r2SCAN predicts that AgZn2GaS4 (space group C2, No. 5) has an energy relative to the I-42m ordering of 12.43 meV per atom.
HSE06 predicts that Cd3HgTe4 (space group Pc) has an energy relative to the I-42m ordering of -0.393 meV per atom.